DFT results

## Sc₄In₃N₇ in I4/mmm, biaxially strained by +1% in the (001) plane
PBEsol results
reciprocal of the direction-averaged inverse hole effective mass: 0.502 m_0
strain energy: 2.447 meV atom⁻¹
mean in-plane stress (negative in compression): 3.424 GPa

## CsTaBr₆ in C2/m
mBEEF results
remark: doubtful
reciprocal of the direction-averaged inverse hole effective mass: 3.171 m_0

## K3Li2Nb5O15 in P4/mbm
r²SCAN results
reciprocal of the direction-averaged inverse hole effective mass: 1.977 m_0

## MgPbS₂ in Pmc2₁
AM05 results
reciprocal of the direction-averaged inverse hole effective mass: 1.170 m_0